DFT results

α-Al2O3 (R-3c), Ge–Ge defect pair (Ge_Al–Ge_Al), ground-state structure at each charge state q
functional: DD-r2SCAN
remark: the pair may not be bound; its two charges lie on unlike sites or axes; not checked against measurements
(2+/0) charge transition level above the VBM: 6.51 eV
linear pressure coefficient of ε(+2/0) − E_VBM: 28 meV/GPa
rate of change with pressure of EC − ET for the (+2/0) level: 22 meV/GPa

an extra Au atom in hydrogenated amorphous silicon carbonitride (SiCN:H) with 39% H, mean over cells' lowest sites
functional: DD-PBE0 on r2SCAN geometries
remark: not checked against measurements; the glass is a bond-switching model; charge or spin leaves the guest in some cells; this method may prefer other sites; a charge between them is left out, as it didn't stay on the guest
(3+/+) charge transition level above the VBM: 0.56 eV

4H-SiC (P6_3mc), As–N defect pair (As_Si–N_i), ground-state structure at each charge state q
functional: HSE06
remark: the pair may not be bound; not checked against measurements
(2+/+) charge transition level above the VBM: 0.18 eV
linear pressure coefficient of ε(+2/+1) − E_VBM: 3 meV/GPa
rate of change with pressure of EC − ET for the (+2/+1) level: 0 meV/GPa

Al4Sb3As (P-43m), Cl on Sb's site, an ordered alloy
functional: DD-RSH-CAM
remark: spin-orbit coupling matters here, and is left out
(2+/0) charge transition level above the VBM: 0.71 eV
(2+/0) charge transition level below the CBM: 0.77 eV

diamond-cubic Ge (Fd-3m), S on Ge's site next to Sn on Ge's site, net spin 0 μB at charge +2 and 1 μB at charge +1
functional: DD-r2SCAN
(2+/+) charge transition level above the VBM: 0.23 eV
(2+/+) charge transition level below the CBM: 0.47 eV

ordered Hf0.5Zr0.5O2 (Cmmm), Mn on the Zr site
functional: DD-RSH-CAM
remark: less sure for a partly filled d or f shell; a charge may not be stable; this method missed its lab check
(0/−) charge transition level above the VBM: 1.74 eV
(0/−) charge transition level below the CBM: 4.78 eV

N_O in amorphous In-Ga-Zn-O (In:Ga:Zn = 2:1:3), O position (host bonds before the defect: Ga 1.86 Å, Zn 1.95 Å, Ga 1.95 Å)
functional: HSE06 (relaxed in HSE06)
remark: a learned potential made the glass; not checked against measurements, and a related check on crystals missed; one site in one model; the glass itself moved as HSE06 relaxed it
(+/−) charge transition level above the VBM: 1.72 eV

rhombohedral AlLaO3, N on the O site, net magnetization 2 μB (q = +1), 1 μB (q = 0)
functional: HSE06
remark: one charge is never the lowest (negative U); the spin is unsure
(+/0) charge transition level above the VBM: 1.26 eV
(+/0) charge transition level below the CBM: 4.20 eV